VIr5 in Amm2 by r2SCAN => lattice constant a 4.339 Å, lattice constant b 8.201 Å, lattice constant c 4.736 Å, density 19.94 g/cm³, mean distance to the nearest neighbour 2.683 Å, mean distance from V to its 12 nearest neighbours 2.708 Å
Hf2Ni4ZnGa in P-3m1 by r2SCAN => lattice constant a 4.043 Å, lattice constant c 7.954 Å, density 10.72 g/cm³, mean distance to the nearest neighbour 2.490 Å, shortest distance between two atoms 2.432 Å
LaScBi2O6 in R3 by r2SCAN => lattice constant a 6.046 Å, lattice constant c 14.79 Å
rock-salt SnSe, Nb replacing Sn, 12.5% Nb substitution by r2SCAN => lattice constant a 5.953 Å, mean distance from the doped site to its 6 nearest neighbours 2.836 Å, change in volume per atom -3.048 %